Calculated properties

* NV⁻ in diamond with cap Si+Si+Si at (+1.2, +1.2, 0)% strain: PBE spin-spin tensor axial zero-field splitting (ZFS) constant D 2386 MHz, transverse ZFS E 3.62 MHz
* NV⁻ in 3C-SiC with side C and back Sn at (+0.5, +0.5, 0)% strain: PBE (216 sites) axial zero-field splitting (ZFS) constant D 758.6 MHz, transverse ZFS E 288 MHz, isotropic ¹³C hyperfine coupling constant A_iso at C1 59.2 MHz